DFT results

[DFT-PBEsol] Fe3Co2Ni (P-3m1, no. 164), (0001) in-plane biaxial strain of +1.5%: out-of-plane strain ε⊥ for the (0001) orientation = -0.860 %
[DFT-PBEsol] Ti2PbC MAX phase, (0001) in-plane biaxial strain of +1.5%: out-of-plane strain ε⊥ for the (0001) orientation = -0.757 %